## AsS (Fm-3m, no. 225)
MACE-MPA-0 (machine-learned potential) results
remark: doubtful: it includes the strain energy of another functional's geometry
energy relative to the C2/c structure: 341.5 meV/atom

## KAlTe2 (Cccm, no. 66)
PBEsol results
energy relative to the C2/c structure: 31.09 meV/atom

## Sb2O5 (Cmmm, no. 65)
WC results
remark: doubtful: it includes the strain energy of another functional's geometry
energy relative to the C2/c structure: 94.09 meV/atom

## Mg2Al (Pnma, no. 62)
LDA (VWN) results
remark: doubtful: it includes the strain energy of another functional's geometry
energy relative to the C2/c structure: 12.46 meV/atom